r2SCAN meta-GGA predicts that Si at the Σ3 (111)[1-10] symmetric tilt grain boundary (coherent twin) in fcc Ir (1.3 solute atoms per nm²) (remark: this method missed its lab check) has a segregation energy from its most stable site in bulk Ir (negative if bound) (most stable site) of -0.13 eV.